{"compound": "a-SiO₂ (4.1 OH/nm²)", "system": "band of the bend of OH bonded to Si (mixed with the motion of the slab's own bonds; Si-O stretch of OH bonded to Si; one mode per cell) at the reacting site before the step O-H* + SiMe3(OEt) → O-SiMe3* + EtOH, in-plane cell area of 1.5 nm²", "method": "DFT-PBEsol", "remark": "not checked against measurements; one small patch, and a learned potential made the glass; less sure, as it couples to atoms that were held; rough, from few k-points", "sum of the two in-plane components of the infrared intensity per cell [km/mol]": 360}
{"compound": "Si(100)-(2×1) surface made up of H–Si–Si–NH₂ dimers with all NH₂ groups on one side of the row", "system": "band of the C-C stretch of CH3 bonded to C (mixed with the N-C stretch of CH2 bonded to C and N; the lower in wavenumber of 2 such; 2 modes per cell) at the reacting site after the step N-H* + Hf(NEtMe)4 → N-Hf(NEtMe)3* + HNEtMe, in-plane cell area of 1.2 nm²", "method": "rev-vdW-DF2", "remark": "not checked against measurements; the product may have lower forms", "integrated IR absorption intensity per cell, polarised along the surface normal [km/mol]": 5.0}